Computed values

[Pt(C₂O₄)(OH)(H₂O)]- in aqueous media, square planar, singlet, ligand bound by 2 carboxyl O; ligand, in any protonation state: oxalate; B3LYP-D4/C-PCM with no outer waters; shortest bond length from Pt to the ligand's carboxyl O: 2.011 Å; longest bond length from Pt to the ligand's carboxyl O: 2.059 Å; bond length from Pt to hydroxide: 2.001 Å; bond length from Pt to water: 2.074 Å
nickel disilicide (space group #225), migration of the carbon interstitial, at the highest saddle for diffusion in three dimensions, C next to 2 Si and 2 Ni; r²SCAN; Bader charge of C: -2.12 e; Bader volume of C: 12.7 Å³
wurtzite-structure Zn₀.₆₇Mg₀.₃₃O with 2.08% cation-site occupancy by silicon and 2.08% charge-compensating metal-site vacancies, stress-free, one quasi-random Zn30Mg16SiO48 cell, single domain; r2SCAN+rVV10 (remark: this method missed its lab check); piezoelectric constant d33: 16.8 pm/V; piezoelectric constant d31: -7.8 pm/V; piezoelectric constant d15: -11.7 pm/V; piezoelectric constant d33,f of a clamped film (along c): 8.18 pm/V
amorphous In-Ga-O with In:Ga = 1:2, O atom (bonded to 1 In and 2 Ga; 3.08 Å from the defect) at interstitial H (charge -1; as H on metal; nearest metals Ga at 1.5 Å, Ga at 2.5 Å, Ga at 3.0 Å, Ga at 3.1 Å and Ga at 3.3 Å); HSE06 on r2SCAN geometries (remark: such values missed their lab check; a learned potential made the glass; usually not the lowest form at this charge); quadrupole coupling C_Q of ¹⁷O: 5.81 MHz
Si₃H₈* + Br* → SiH₃SiH₂SiH₂* + HBr* over the Mo/Si-terminated (110) face of tetragonal MoSi₂; r2SCAN+rVV10//rev-vdW-DF2 (remark: the same calculation in rev-vdW-DF2 missed its lab check; an adsorbate has partly split); activation barrier from the separately adsorbed reactants: 1.28 eV
zinc blende ZnS (space group #216), V(S)-Hᵢ pair, charge +1, C2v symmetry, local vibrational mode: the highest of 3, an asymmetric Zn-H-Zn stretch; PBEsol at r2SCAN's lattice (remark: rough, as the stretch pulls hard on its neighbours); harmonic wavenumber (64-site cell, one k-point): 1139 cm-1
rhombohedral lanthanum aluminum oxide, Mo(Al), in the growth that favours it most, with chemical potentials relative to the elements of 0 eV for Mo and -3.65 eV for Al; r2SCAN with HSE06 band edges (remark: the defect may not keep this charge in a larger cell; not checked against measurements); formation energy with Fermi level at valence band top (charge -2): 11.96 eV; formation energy with Fermi level at valence band top (charge -3): 17.64 eV
Al₂O₃ layer on the (001) surface of silicon, O atom (bonded to 2 Si at 1.65 to 1.67 Å with an angle of 146°; 2.0 Å from the defect's centre; 0.1 Å into the Si from the interface) at a Si dangling bond (backed by two Si and one O) with added F (charge 0; 0.2 Å into the Si from the interface) in a stack; HSE (remark: one small model of the interface); intrinsic-atomic-orbital (IAO) charge of O (ground state): -0.88 e
sapphire (aluminium oxide), W(Al), net spin 1 μB at charge +2 and 2 μB at charge +1; DD-r2SCAN (remark: a lower state was found; from an extrapolated curve; such barriers missed their lab check, and real ones can be far lower); classical capture barrier from the configuration-coordinate curves (hole capture at charge +1): 1.67 eV
a single In adatom on Ru(0001), with a full layer of H in fcc hollows; RPBE (remark: the same calculation in r2SCAN+rVV10 missed its lab check on barriers); hopping diffusion barrier in the easiest direction: 0.051 eV
a regular Si-Si bond with added 2 H near the interface of SiO2 on Si0.75Ge0.25(001) strained to Si, 1.6 Å into the Si0.75Ge0.25 from interface 1; HISS (remark: one site in one model; shallow levels aren't counted; includes a wider rearrangement of the stack; its depth differs with its charge); stable charge across the gap of Si0.75Ge0.25: 0.00 e
amorphous In-Ga-Zn oxide (In:Ga:Zn = 1:3:6), O atom (bonded to 1 Ga and 3 Zn; 3.06 Å from the defect) at an O vacancy (charge +2; the missing O was bonded to 1 In and 3 Zn; nearest metals Zn at 2.0 Å, Zn at 2.0 Å, In at 2.4 Å, Zn at 2.5 Å and Zn at 2.9 Å); LAK on r2SCAN geometries (remark: such values missed their lab check; a learned potential made the glass); quadrupole coupling C_Q of ¹⁷O: -2.26 MHz
slab model of the monoclinic HfO₂ (010) surface (P21/c, free-standing, 5 cation layers), bare; one-shot HSE06 on r2SCAN+rVV10 orbitals and geometries (remark: not checked against measurements); surface energy (mean of both faces): 1.4 J/m2; energy relative to the bulk monoclinic (P21/c) phase: 474.1 meV per cation
amorphous SnO2, reaction Sn-O + H2 → Sn-H + H-O of one molecule with one Sn-O bond, lowest found in a search over such bonds; r2SCAN+rVV10 (remark: barely checked against measurements; a learned potential made the glass; probably about 0.2 eV too low, to judge by coupled cluster on molecules; the search is unsure in glasses with a metal; reducing the cations instead may be far more favourable; the attacked bond doesn't fully break; the H passes by way of another atom); transition-state energy (relative to the free gas and the empty glass): 0.49 eV
the product complex of the gas-phase abstraction CrO2Cl2 + CH3 → CrO2Cl + CH3Cl, doublet; ωB97X-D3(BJ); entropy at 298 K and 1 bar relative to the separated reactants: -124.1 J/(mol K); total Hirshfeld charge on the first reactant's atoms: -0.22 e; net spin population on the first reactant's atoms: 0.99
a-In–Ga–Zn–O with cation ratio In:Ga:Zn = 3:2:1, O atom (of those within 4 Å) whose 1s level changes most at an O vacancy (charge 0); HSE06 on r2SCAN geometries (remark: such values missed their lab check; a learned potential made the glass; some sites may ionize in a larger cell; some sites aren't minima in HSE06; some sites include a lasting rearrangement of the glass); size of the quadrupole coupling C_Q of ¹⁷O (mean over the 7 sites where it's bonded to 1 In, 1 Ga and 1 Zn): 5.05 MHz
reaction Ir(MeCp)(cod)* → Ir(MeCp)* + cod* on Ir(111) precovered with 5.6 NH per nm², 1.61 nm² cell, cod: 1,5-cyclooctadiene; RPBE//rev-vdW-DF2 (remark: the layer has a lower arrangement that the search missed; the search may have missed a lower arrangement of the layer; the path may rise further; only an estimate, as no saddle converged; the reactant is unbound in this method, so this means little); activation barrier from the adsorbed reactant: 2.53 eV
CH₃CH(CH₃)OH* → CH₃C(CH₃)OH* + H* on Mo(110) precovered with 2.7 CH₂CHCH₂/nm², 1.12 nm² cell; harmonic transition-state theory on RPBE//rev-vdW-DF2 (remark: may be too fast, as any rise to the separated fragments isn't counted); log10 of the reaction probability per collision from the gas (300 °C, if the layer doesn't block it): -18.2
polar orthorhombic ZrO₂ (space group 29) with cation-site Ba at 6.25% and compensating O vacancies on 3.12% of the O sublattice, clamped to the polar phase's (111) plane at +2% biaxial strain, in its own lowest orientation, one quasi-random Zr30Ba2O62 cell; LDA (remark: not checked against measurements; the polar phase is strongly distorted; the best-oriented polar phase is strongly distorted); energy relative to the polar Pca21 film: 0.0 meV per formula unit
the reaction Ni(CH2CHCH2)2* → Ni(CH2CHCH2)* + CH2CHCH2* on Al/Ni-terminated NiAl(110) precovered with 10.7 H per nm², 0.94 nm² cell; RPBE//rev-vdW-DF2 (remark: the layer rearranges into a higher form than its reference, and a lower one may exist; the reactant is unbound in this method, so this means little; the top lies below the separated reactants or products); activation barrier from the adsorbed reactant: -0.06 eV
gaseous Rh(CH3)3F3; PBE0-D3(BJ)//ωB97X-D3(BJ) (remark: a species has a lower, rearranged form); energy of the quartet relative to the doublet: 72.2 kJ/mol
elementary step SiClF₃* → SiClF₂* + F* at the Si/Ti-terminated (0001) surface of Ti₅Si₃; RPBE//rev-vdW-DF2 (remark: not checked against measurements; the program warned about an electronic state); reaction energy (each species adsorbed separately): -1.30 eV
perovskite SrHfO3 with 1 Mg for Hf and 1 W for Hf in 8 formula units, lowest arrangement found, stress-free, space group P-1, pseudocubic axes a ≤ b ≤ c; GGA-PBEsol (remark: the same calculation in PBEsol on the r2SCAN+rVV10 structure missed its lab check); optical permittivity along a: 4.53; optical permittivity along b: 4.55; optical permittivity along c: 4.51
beryllium telluride (space group #216), in tension along [111], other stresses relaxed; r²SCAN; strain energy (at 15% tensile strain): 137.8 meV/atom
amorphous In-Ga-Zn oxide (In:Ga:Zn = 4:1:1), O atom (bonded to 2 In and 2 Ga at 1.84 to 2.50 Å), defect-free, quenched sample 6; LAK on r2SCAN geometries (remark: such values missed their lab check; a learned potential made the glass; the sign means little, as η is near 1); quadrupole coupling C_Q of ¹⁷O: 3.50 MHz
Zn at the Σ7 symmetric tilt GB with (321) boundary plane and [-111] rotation axis in fcc Rh, one solute atom per 0.81 nm²; r²SCAN (remark: this method missed its lab check); segregation energy from a substitutional site in bulk Rh (negative if bound) (most stable site): -0.14 eV
NbAl3 (space group I4/mmm), S trapped at a vacancy of Nb, S next to 8 Al; r²SCAN; vibrational energy ħω of S in the fixed host (lowest of three modes): 32 meV; vibrational energy ħω of S in the fixed host (middle of three modes): 32 meV; vibrational energy ħω of S in the fixed host (highest of three modes): 38 meV
amorphous SiBCN with 8% H (modelled as Si28B24N54C8H10), one NO molecule, at one cell's lowest site, centred 2.62 Å from the nearest atom of the undisturbed glass, closest contact O to H 2.24 Å; r2SCAN+rVV10 (remark: not checked against measurements; the glass is a bond-switching model; the search can miss sites where the gas takes an electron or reacts; for the intact gas, which may also react with the glass; a structure isn't fully relaxed; another electronic state may be lower); solution energy (from the free gas, negative if bound): -0.43 eV; zero-point correction to the solution energy: 0.01 eV
alpha-gallium(III) nitride, Cd(Ga)-Fᵢ pair, charge -1, C1 but nearly Cs symmetry, local vibrational mode: the 2nd highest of 8, mostly of atoms other than the defect's F; RPBE at r2SCAN's lattice; harmonic wavenumber: 784 cm-1
aqueous [VO(C4H4O6)(H2O)3], distorted octahedral, doublet, ligand bound by 1 alcohol O and 1 carboxyl O, protonated at alcohol O and carboxyl O; ligand, in any protonation state: L-tartrate; ωB97M-V/SMD//B3LYP-D4 with no outer waters; intrinsic atomic orbital charge on V: 1.41 e; intrinsic atomic orbital charge on the L-tartrate ligand: -1.22 e; intrinsic atomic orbital charge on the oxo ligand: -0.57 e; mean intrinsic atomic orbital charge per water ligand: 0.13 e; intrinsic atomic orbital charge on the most positive H: 0.444 e; spin population on V: 1.12
zinc blende aluminium phosphide, Cr(Al), charge +1, 2 unpaired electrons, no free-carrier scattering, 1e20 defects/cm³; HSE06 (partly with r2SCAN force constants) + T-matrix and Boltzmann transport (remark: the same calculation in r2SCAN missed its lab check on dopants that give free carriers; the defect's scattering is probably a little low; leaves out scattering by the defect's spin or reorientation); lattice thermal conductivity at 200 K: 94.7 W/(m K); lattice thermal conductivity at 400 K: 49.0 W/(m K); lattice thermal conductivity at 600 K: 33.6 W/(m K)
dehydrated amorphous SiO₂ with strained, exposed Si sites and 1.4 free OH/nm², N atom (bonded to 2 C and Zr) of intact adsorbed ZrCp(NMe2)3, coverage 0.69 per nm²; r2SCAN ΔSCF on r2SCAN+rVV10 geometries (remark: its lab check passed, but had no case like this; one small patch, and a learned potential made the glass; the surface is metastable, as it has a lower form; partly dissociated, with a bond stretched by over 18%; at best metastable, as a reacted form is lower); core-level N 1s binding energy (from the vacuum level of the adsorbate-free surface, calibrated to one measured line): 404.45 eV